Calculated properties

monoclinic W$_3$S$_3$TeSe$_2$ in Cm, nanosheet, 2-layer stack; rev-vdW-DF2 (remark: doubtful); electron affinity (EA) 5.44 eV
orthorhombic hafnium(IV) oxide (HfO$_2$) in Pca2$_1$, (010)-oriented surface, 5.0-Å-thick slab; LDA (remark: doubtful: it includes the strain energy of another functional's geometry); surface energy σ 2.11 J/m2